Compound	Case	Functional	Remark	Electric quadrupole coupling constant C_Q of the O-17 nucleus [MHz]
reduced-density amorphous InGaZnO<sub>4</sub> (ρ = 5.53 g cm⁻³)	O atom (bonded to 1 In and 2 Ga at 1.84 to 2.20 Å), melt-quench model no. 8, without defects	HSE06 on r2SCAN geometries	such values missed their lab check; a learned potential made the glass	6.09